Within r²SCAN, orthorhombic Y$_2$IrAgGa$_4$ (Amm2, orthorhombic) is found to have a λ$_{dip}$ (reflectance) of 460 nm and a dip reflectance of 45 %.
tetragonal La$_2$NiPd$_3$Sn$_4$ (P$\bar{4}$m2, tetragonal) was studied in r²SCAN, where its λ$_{dip}$ (reflectance) equals 460 nm and its dip reflectance equals 36 %.